{"formula": "hexagonal InRhLa", "sg": "P-62m", "case": "(10-10) facet", "xc": "DFT-r2SCAN", "E_surf [J m⁻²]": 1.06}
{"formula": "aragonite-type PrBO3", "xc": "DFT-r2SCAN", "remark": "4f moments left out", "total magnetic moment per atom [Bohr magnetons per atom]": 0.00}
{"formula": "rhombohedral Mo3C2", "sg": "R-3c", "xc": "DFT-PBEsol", "G [GPa]": 113, "modulus of elasticity [GPa]": 302}
{"formula": "cubic AlTiAu2", "sg": "Fm-3m", "case": "(331) facet", "xc": "r2SCAN+rVV10", "E_surf [J m⁻²]": 1.57}
{"formula": "triclinic NaSc3H14P8O24", "sg": "P-1", "xc": "DFT-r2SCAN", "density ρ [g cm⁻³]": 2.32, "energy above the convex hull of competing phases [meV per atom]": -3, "E_coh per atom [eV atom⁻¹]": 4.80}
{"formula": "L10-ordered GaMn", "case": "(110) facet", "xc": "DFT-r2SCAN", "E_surf [J m⁻²]": 1.31}
{"formula": "hexagonal Nb3S4", "sg": "P6_3/m", "xc": "DFT-r2SCAN", "surface energy of the most stable facet and termination [J m⁻²]": 0.46, "work function of the most stable termination of the lowest-energy surface [eV]": 5.02}
{"formula": "tetragonal Al2Ir3Ti3", "sg": "P4/mmm", "case": "(108) facet", "xc": "DFT-r2SCAN", "E_surf [J m⁻²]": 2.01}
{"formula": "monoclinic RuMnBa2O6", "sg": "C2/m", "xc": "DFT-HSE06", "formation energy per atom [eV atom⁻¹]": -2.09}
{"formula": "Sc7Hf16TiN16", "sg": "Fmmm", "xc": "DFT-r2SCAN", "formation energy per atom [eV atom⁻¹]": -1.58}
{"formula": "triclinic BiSn8Zn7As16", "sg": "P1", "xc": "HSEsol", "density ρ [g cm⁻³]": 5.73}
{"formula": "Ga4GeS4", "sg": "Pa-3", "xc": "DFT-r2SCAN", "formation energy per atom [eV atom⁻¹]": -0.68}
{"formula": "Sn5Nb3O12F", "sg": "P63/m", "xc": "DFT-HSE06", "theoretical Eg [eV]": 3.51}
{"formula": "InAl2N3", "sg": "Cm", "xc": "r2SCAN+rVV10", "formation energy per atom [eV atom⁻¹]": -1.07}
{"formula": "ZnBeGe2N4", "sg": "Pc", "xc": "DFT-HSE06", "theoretical min. direct gap [eV]": 3.99, "theoretical SOC-corrected band gap [eV]": 3.99}
{"formula": "monoclinic GaRu47Co16", "sg": "Cm", "xc": "DFT-r2SCAN", "density ρ [g cm⁻³]": 11.70, "energy above the convex hull of competing phases [meV per atom]": 131, "E_coh per atom [eV atom⁻¹]": 5.73, "total density of states (TDOS) at EF [per eV per atom]": 0.93}